Simulation summary

We ran r²SCAN on P trapped at a vacancy in Ru (space group P63/mmc) (P next to 12 Ru) and found that its Bader charge of P is -0.34 e and its Bader volume of P is 13.6 Å³.
When P on C's site at the extrinsic stacking fault on (111) in SiC (space group F-43m) (charge +1) is calculated with r²SCAN, the Bader charge of P (on the site nearest the fault plane) is -2.18 e, the distance from P to its nearest atom (on the site nearest the fault plane) is 2.148 Å, the Bader charge of P (far from the fault) is -2.18 e and the distance from P to its nearest atom (far from the fault) is 2.143 Å.
When a P atom (bonded to 3 H, and to Rh of the surface) of intact adsorbed PH3 on bare Rh(111) (coverage 1.01 per nm²) is calculated with r2SCAN on r2SCAN+rVV10 geometries (remark: at best metastable, as a reacted form is lower), the Bader charge of P (ground state) is 1.69 e, the Bader charge of P (with the core hole, counting its charge) is 0.34 e and the adsorbate's gain of Bader electrons with the core hole (which overstates the charge transfer) is 0.79.
When an oxygen–hydrogen defect pair (O_P–H_i) in InP (charge +2, atom: P with 4 In at 2.51 to 2.61 Å, 2.9 Å from the defect) is calculated with r²SCAN, the Bader charge of P (ground state) is -0.83 e and the change in the Bader charge of P (from the perfect crystal) is -0.01 e.
When interstitial P in Mo (space group Im-3m) (most stable site, P next to 6 Mo) is calculated with r²SCAN, the Bader charge of P is -0.97 e and the Bader volume of P is 13.0 Å³.
We ran r²SCAN on a phosphorus–vacancy defect pair (PN–VN) in GaN (charge +3, atom: P with 4 Ga at 2.17 to 2.25 Å, part of the defect) and found that its Bader charge of P (ground state) is -0.99 e.
When an P atom inserted into amorphous Ta4N5 (relaxed from the largest voids, site-averaged) is calculated with r²SCAN (remark: a learned potential made the glass), the Bader charge of P (at the easiest hop's saddle) is -0.47 e, the Bader volume of P (at the easiest hop's saddle) is 17.9 Å³, the magnetic moment of P (at the easiest hop's saddle) is 0.0 μB and the distance from P to its nearest atom (at the easiest hop's saddle) is 2.08 Å.
When a P atom (bonded to 3 C, and to Cu of the surface) of intact adsorbed PMe3 on pristine copper (111) substrate (areal coverage of 1.14 per square nanometer) is calculated with r2SCAN on r2SCAN+rVV10 geometries, the Bader charge of P (ground state) is 1.68 e, the Bader charge of P (with the core hole, counting its charge) is 0.37 e and the adsorbate's gain of Bader electrons with the core hole (which overstates the charge transfer) is 0.61.
When interstitial P in Ir (space group Fm-3m) (most stable site, P next to 6 Ir) is calculated with r²SCAN, the Bader charge of P is 0.82 e and the Bader volume of P is 7.7 Å³.
We ran r²SCAN on P on As's site at the coherent twin boundary on (111) in InAs (space group F-43m, No. 216) (twinned by rotation, not reflection, net charge 0) and found that its Bader charge of P (on the site nearest the fault plane) is -0.96 e, its distance from P to its nearest atom (on the site nearest the fault plane) is 2.581 Å, its Bader charge of P (far from the fault) is -0.96 e, its distance from P to its nearest atom (far from the fault) is 2.581 Å and its relaxation volume (far from the fault) is -5.9 Å³.
When phosphorus at an interstitial site (P_i) in Al3Sc (space group Pm-3m, No. 221) (lowest-energy site, P coordinated by 5 Al and 4 Sc, host Al pushed off lattice sites) is calculated with r²SCAN, the Bader charge of P is -2.72 e and the Bader volume of P is 25.5 Å³.
When a phosphorus–phosphorus defect pair (PGe–PGe) in Ge (at the measured lattice, charge 0, atom: P with 3 Ge at 2.33 to 2.35 Å and 1 P at 2.91 Å, part of the defect) is calculated with r²SCAN, the Bader charge of P (ground state) is -0.55 e.